First-principles data

At the r2SCAN+D3(BJ) level, a neutral F interstitial in TiMoS2Se2 (P3m1) (24-atom cell, from the pure elements) shows a formation enthalpy of -2.51 eV.
According to PET-MAD-S 1.6 (machine-learned potential), a neutral W vacancy (6-fold site) in HfWN2 (P3) (36-atom cell, from the pure elements) has a formation enthalpy of 1.60 eV.
According to rev-vdW-DF2, a neutral N-site vacancy (VN) in Hf2CN (No. 166) (supercell size: 28 atoms, reference: pure elements) (remark: doubtful: it includes the strain energy of another functional's geometry) has a formation enthalpy of 3.80 eV.
At the r2SCAN meta-GGA level, a neutral Zn-site vacancy (VZn) (site 1 of 5) in zinc sulfide (ZnS) (No. 8) (supercell size: 30 atoms, chemical potential limit: S-rich) (remark: doubtful: it includes the strain energy of another functional's geometry) shows a formation enthalpy of 2.57 eV.
At the vdW-DF-cx level, neutral antisite Hf on the Zr sublattice (HfZr) in HfZrMo2Si2 (No. 26) (supercell size: 24 atoms, reference: pure elements) (remark: doubtful: it includes the strain energy of another functional's geometry) shows a formation enthalpy of 0.11 eV.
At the GFN1-xTB (tight binding) level, a neutral Rh vacancy in Rh (Fm-3m) (27-atom cell, from the pure elements) shows a formation enthalpy of 0.85 eV. When Rh (Fm-3m) is measured, the vacancy formation energy is 1.71 eV.
At the DFT (PBEsol) level, a neutral P-on-Sb antisite in InAlPSb (P-4m2) (32-atom cell, from the pure elements) shows a formation enthalpy of -0.61 eV.
At the PET-OMat-S (machine-learned potential) level, neutral antisite Na on the Pt sublattice (NaPt) (6-fold site) in NaPt2Se3 (No. 186) (supercell size: 24 atoms, reference: pure elements) shows a formation enthalpy of 1.37 eV.
At the DFT (PBEsol) level, a neutral Ga vacancy (site 1 of 2) in ScInGa2O6 (R3) (40-atom cell, from the pure elements) shows a formation enthalpy of 8.94 eV.
According to PBEsol+D3(BJ)-ATM, a neutral Hf-site vacancy (VHf) in a sheet of hafnium diselenide (HfSe2) (supercell size: 36 atoms, chemical potential limit: Hf-rich) (remark: doubtful: it includes the strain energy of another functional's geometry) has a formation enthalpy of 7.20 eV.
According to DFT (PBEsol), a neutral native Te interstitial (Te(i)) in ReSTe (No. 119) (supercell size: 24 atoms, reference: pure elements) has a formation enthalpy of 4.66 eV.
According to PW91, a neutral O-site vacancy (VO) (site 4 of 5) in Mg2Zn3O5 (No. 160) (supercell size: 30 atoms, reference: pure elements) (remark: doubtful: it includes the strain energy of another functional's geometry) has a formation enthalpy of 4.57 eV.
At the r2SCAN meta-GGA level, a neutral S-on-Se antisite in CdHgSSe (R3m) (28-atom cell, from the pure elements) (remark: doubtful: it includes the strain energy of another functional's geometry) shows a formation enthalpy of 0.09 eV.
According to DFT-LDA, a neutral N-site vacancy (VN) (site 3 of 3) in In2Al3N5 (No. 166) (supercell size: 40 atoms, reference: pure elements) (remark: doubtful: it includes the strain energy of another functional's geometry) has a formation enthalpy of 5.23 eV.
According to MACE-MPA-0+D3(BJ) (machine-learned potential), a neutral N-site vacancy (VN) in hafnium nitride chloride (HfNCl) (No. 59) (supercell size: 24 atoms, reference: pure elements) has a formation enthalpy of 3.43 eV.
According to WC, a neutral Ti-site vacancy (VTi) (site 1 of 2) in Ti3CN2 (No. 71) (supercell size: 30 atoms, reference: pure elements) (remark: doubtful: it includes the strain energy of another functional's geometry) has a formation enthalpy of 5.29 eV.
At the DFT (PBEsol) level, a neutral Cd-site vacancy (VCd) (next to 1 S and 3 Se) in Cd2SSe (No. 156) (supercell size: 36 atoms, reference: pure elements) shows a formation enthalpy of 3.33 eV.
According to MACE-MPA-0 (machine-learned potential), a neutral native Ag interstitial (Ag(i)) in Ag2Al5 (No. 166) (supercell size: 28 atoms, chemical potential limit: Al-rich) has a formation enthalpy of 2.63 eV.
At the MACE-MPA-0 (machine-learned potential) level, a neutral Si vacancy (site 7 of 8) in HfZr2TiSi8 (Cm) (36-atom cell, from the pure elements) shows a formation enthalpy of 1.85 eV.
According to SevenNet-l3i5 (machine-learned potential), a neutral O-site vacancy (VO) (next to 1 Ti) in Pb2HfTiO6 (No. 99) (supercell size: 40 atoms, reference: pure elements) has a formation enthalpy of 4.48 eV.
At the DFT (PBEsol) level, a neutral Si-site vacancy (v(Si)) in A15 trivanadium silicide (supercell size: 32 atoms, chemical potential limit: Si-rich) shows a formation enthalpy of 5.27 eV.
According to DFT (PBEsol), neutral antisite Ni on the Co sublattice (NiCo) in CoNiO3 (No. 148) (supercell size: 40 atoms, reference: pure elements) has a formation enthalpy of 0.82 eV.
According to DFT (PBE), a neutral N vacancy (next to 4 Hf and 2 Zr) in HfZrN2 (P4/mmm) (under -0.8% of biaxial strain in the (001) plane, 32-atom cell, from the pure elements) (remark: doubtful: it includes the strain energy of another functional's geometry) has a formation enthalpy of 3.36 eV.
According to DFT (PBEsol), neutral antisite In on the P sublattice (InP) (site 3 of 3) in In2PAs (No. 6) (supercell size: 24 atoms, reference: pure elements) has a formation enthalpy of 2.04 eV.